OFR2 gives Ta substituting for Ti in WTiC2 [Pmm2] (1 in 8) a density of states within about 0.4 eV of the Fermi energy of 0.698 states/eV per atom.
r2SCAN+rVV10 gives Sc₄O [No. 15] a density of states within about 0.4 eV of the Fermi energy of 1.337 states/eV per atom.
DFT-r2SCAN predicts that the point defect Sn_Nb in Ti₂NbB₄ [No. 71] (1 in 5) has a density of states within about 0.4 eV of the Fermi energy of 0.273 states/eV per atom.
DFT-r2SCAN predicts that a neutral Sb-on-Pd antisite (site 1 of 3) in Ba2MgPd4Sb3 [P-4m2] (40-atom cell) has a density of states within about 0.4 eV of the Fermi energy of 0.407 states/eV per atom.
optB88-vdW predicts that HfTi₂NbN₄ [No. 99] has a density of states within about 0.4 eV of the Fermi energy of 0.418 states/eV per atom.
DFT (LDA) predicts that RuSn₂ [No. 140] has a density of states within about 0.4 eV of the Fermi energy of 0.670 states/eV per atom.
vdW-DF-cx gives TaVW₄Mo₂ [No. 115] a density of states within about 0.4 eV of the Fermi energy of 0.462 states/eV per atom.
DFT-r2SCAN predicts that a neutral Cu-on-Ti antisite (14-fold site) in Ti2Ni2Cu2InAl [P-4m2] (32-atom cell) has a density of states within about 0.4 eV of the Fermi energy of 0.487 states/eV per atom.
OFR2 predicts that the point defect Sr_Ba (6-fold site) in Ba₈AuN₂ [No. 12] (6.25% Sr) has a density of states within about 0.4 eV of the Fermi energy of 0.900 states/eV per atom.
v2-sregTM gives the point defect V_N (q = 0) (site 2 of 3) in In₄N₃P [No. 156] (32-atom cell) a density of states within about 0.4 eV of the Fermi energy of 0.136 states/eV per atom.
DFT-HSE06 predicts that the point defect V_Zr (q = 0) in Sc₄ZrAg₃ [No. 123] (32-atom cell) has a density of states within about 0.4 eV of the Fermi energy of 0.789 states/eV per atom.
HSEsol gives the point defect Pt_Pd in Y₃Ir₂Pd [No. 12] (1 in 4) a density of states within about 0.4 eV of the Fermi energy of 0.335 states/eV per atom.